1. W [Im-3m], substitutional Ga solute on the W site at a coherent (112) twin boundary: RPBE on r2SCAN geometries (remark: not checked against measurements) segregation energy at the site closest to the fault plane (negative = bound) 0.048 eV, ΔE_seg (most favorable site near the fault, negative = segregation favored) -0.299 eV
2. MeCHO adsorbed on Ru(0001), with a quarter layer of O in hcp hollows (2×2), intact molecule, surface coverage 0.99 nm^-2: r2SCAN+rVV10 (remark: not checked against measurements) electronic adsorption energy ΔE_ads, exothermic negative -1.21 eV
3. cubic NiAs2: r2SCAN meta-GGA cell parameter a 5.750 Å; vs measured: a = 5.763 Å (pyrite, 298 K)
4. electron-impact cracking of GeBr3 gas to GeBr2⁺ + Br + 2e⁻: r2SCAN-D4//ωB97X-D3(BJ) (remark: not checked against measurements) 0 K thermochemical limit for the reaction 11.21 eV
5. a-InGaZnO4 (low density, 4.75 g/cc), 96 O atoms, pristine, quenched model 5: r2SCAN meta-GGA (remark: not checked against measurements; a learned potential made the glass) SD over atoms of the O 1s chemical shift (initial state) 0.35 eV, lowest initial-state O 1s BE shift relative to the site average -0.75 eV, most positive initial-state O 1s chemical shift from the average binding energy of these oxygen atoms 0.91 eV
6. clean α-Al2O3(0001) surface, ordered monolayer of the phosphonic acid C11H25O4P (R-PO(OH)2 → RPO3H* + H*, R = 11-hydroxyundecyl, H* on a surface anion), grafting density 5.11 molecules/nm², 1 per simulation cell: r2SCAN+rVV10 on rev-vdW-DF2 geometries (remark: not checked against measurements; protons moved, so the layer isn't quite the equation's product; includes a rearrangement of the surface) reaction energy per molecule relative to the uncoated surface and gas-phase molecules (negative = favorable) -4.64 eV
7. antiparallel bilayer of H-WTe2 on H-MoTe2 in AbA CbC stacking, stacking listed bottom to top, anions in uppercase, layers strained to a common in-plane lattice constant: HSE06-D3(BJ) on r2SCAN+rVV10 geometries (remark: not checked against measurements) Δφ (electrostatic potential in vacuum, above minus below) 28.6 mV
8. α-cristobalite SiO2(101) surface with 4.9 single silanol groups per nm², band of the O-H stretch of weakly hydrogen-bonded OH bonded to Si (the lower in wavenumber of 2 such; one mode per cell) at the reacting site after the step O-H* + HfBr4 → O-HfBr3* + HBr, cell area 1.6 nm²: r2SCAN+rVV10 (remark: such values missed their lab check in r2SCAN+rVV10; the product may have lower forms) harmonic vibrational frequency 3628 1/cm, harmonic frequency ω of the deuterated analog (D for H) 2643 1/cm
9. Mo monomer on Cu(111) with a quarter of the first-layer atoms replaced by Ga: transition-state theory on r2SCAN+rVV10 (remark: not checked against measurements; the added element's arrangement is assumed; only a scale, as the barrier is under 3 kT) adatom hop rate per path along the easy diffusion direction at 250 °C 9.1e+10 s⁻¹, adatom hop rate per path along the easy diffusion direction at 400 °C 1.5e+11 s⁻¹
10. the gas-phase dissociation SiCl(NMe2)⁺ → Si(NMe2) + Cl⁺: ωB97M-V//ωB97X-D3(BJ) (remark: not checked against measurements) reaction energy for dissociation at 0 K 8.95 eV
11. gaseous InH2(tBu), name: (tert-butyl)dihydridoindium: ωB97X-D3(BJ) Hirshfeld charge of the indium atom 0.46 e, Hirshfeld charge on each terminal H atom bonded to the central In -0.16 e, total Hirshfeld charge of the C(CH₃)₃ moiety -0.14 e
12. single V atom on freestanding 1H-phase WS2 monolayer with two S vacancies on opposite faces at nearest sites, adsorbed state, relaxed: r2SCAN+rVV10 (remark: this method missed its lab check) atom–sheet distance, measured from the sheet's mid-plane 1.90 Å